bare amorphous HfO2, reaction [C4H9S]* + Ru(tmm)(CO)3 → [C4H9S]Ru(tmm)(CO)2* + CO (Ru(tmm)(CO)3 = tricarbonyl(trimethylenemethane)ruthenium) at a full inhibitor layer of butanethiol (bound by BuSH → C4H9S* + H*; 0.8 per nm²), 1.19 nm² cell, gas at 10 Pa by transition-state theory on rev-vdW-DF2//r²SCAN+rVV10 (remark: not checked against measurements; an unconfirmed saddle; one patch of a glass that a learned potential made; with estimated vibrations) -> log10 of the net rate per site in s⁻¹ at 150 °C, ignoring competing reactions -9.8, log10 of the net rate per site in s⁻¹ at 250 °C, ignoring competing reactions -7.9, log10 of the net rate per site in s⁻¹ at 350 °C, ignoring competing reactions -6.6
bare tungsten(110), reaction Hf(NMe2)4 → Hf(NMe2)3* + NMe2* (Hf(NMe2)4 = tetrakis(dimethylamido)hafnium) at a full inhibitor layer of (dimethylamino)dimethyl(3,3,3-trifluoropropyl)silane (bound by SiMe2(C2H4CF3)(NMe2) → SiC6H13NF3* + CH3*; 1.3 per nm²), 1.48 nm² supercell, gas pressure 10 Pa by transition-state theory on r²SCAN+rVV10 (remark: not checked against measurements; an unconfirmed saddle; the inhibitors move aside, over an unknown barrier; the product can fall back, so it assumes a further step that takes 1 s; with estimated vibrations) -> log10 of the net rate per site in s⁻¹ at 150 °C, ignoring competing reactions -8.9, log10 of the net rate per site in s⁻¹ at 250 °C, ignoring competing reactions -11.0, log10 of the net rate per site in s⁻¹ at 350 °C, ignoring competing reactions -12.3
bare ruthenium(0001), reaction [C2H3O2]* + Ru(acac)3 → acac* + [C2H3O2]Ru(acac)2* (Ru(acac)3 = tris(acetylacetonato)ruthenium) at a full inhibitor layer of acetic acid (bound by AcOH → C2H3O2* + ½ H2; 7.6 per nm²), less one molecule per cell,, 1.57 nm² supercell, gas pressure 10 Pa by transition-state theory on rev-vdW-DF2//r²SCAN+rVV10 (remark: not checked against measurements; from a constrained structure, not a true saddle; its electronic state is in doubt; the final products' energy is unknown; with estimated vibrations) -> log10 of the net rate per site in s⁻¹ at 150 °C, ignoring competing reactions -68.2, log10 of the net rate per site in s⁻¹ at 250 °C, ignoring competing reactions -56.6, log10 of the net rate per site in s⁻¹ at 350 °C, ignoring competing reactions -48.6
clean TiN (100) facet, reaction Y(MeCp)3 → Y(MeCp)2* + MeCp* (Y(MeCp)3 = tris(methylcyclopentadienyl)yttrium) at a full inhibitor layer of aniline (bound by aniline → C6H6N* + ½ H2; 4.5 per nm²), 1.78 nm² supercell, gas pressure 10 Pa by transition-state theory on rev-vdW-DF2//r²SCAN+rVV10 (remark: not checked against measurements; a surface atom is drawn up, over an unknown barrier; from a constrained structure, not a true saddle; its electronic state is in doubt; the final products' energy is unknown; with estimated vibrations) -> log10 of the net rate per site in s⁻¹ at 150 °C, ignoring competing reactions -62.4, log10 of the net rate per site in s⁻¹ at 250 °C, ignoring competing reactions -51.0, log10 of the net rate per site in s⁻¹ at 350 °C, ignoring competing reactions -43.1
bare copper(111), reaction HfCl4 → HfCl3* + Cl* at a full inhibitor layer of diethyl disulfide (bound by Et2S2 → 2 C2H5S*; 2.7 per nm²), less one molecule per cell,, 1.48 nm² supercell, gas pressure 10 Pa by transition-state theory on r²SCAN+rVV10 (remark: not checked against measurements; the inhibitors move aside, over an unknown barrier; the product can fall back, so it assumes a further step that takes 1 s; the reference layer relaxed to a lower form; with estimated vibrations) -> log10 of the net rate per site in s⁻¹ at 150 °C, ignoring competing reactions 1.8, log10 of the net rate per site in s⁻¹ at 250 °C, ignoring competing reactions 1.6, log10 of the net rate per site in s⁻¹ at 350 °C, ignoring competing reactions 1.5
methylated amorphous SiO2 (a model of SiOCH), with 2.8 Si-CH3 and 1.4 OH per nm², carrying the product of O-H* + MoCp2H2 → O-MoH2(C5H5)* + CpH, reaction MoH2(C5H5)* + H2 → MoH3* + CpH, 1.45 nm² supercell, gas pressure 10 Pa by transition-state theory on ωB97M-V//r²SCAN+rVV10 (remark: not checked against measurements; a higher saddle may lie on the way; an unconfirmed saddle; one patch of a glass that a learned potential made; the slab may have a lower form) -> log10 of the net rate per site in s⁻¹ at 150 °C, ignoring competing reactions -28.2, log10 of the net rate per site in s⁻¹ at 250 °C, ignoring competing reactions -21.2, log10 of the net rate per site in s⁻¹ at 350 °C, ignoring competing reactions -16.5, log10 of the net rate per site in s⁻¹ at 450 °C, ignoring competing reactions -13.1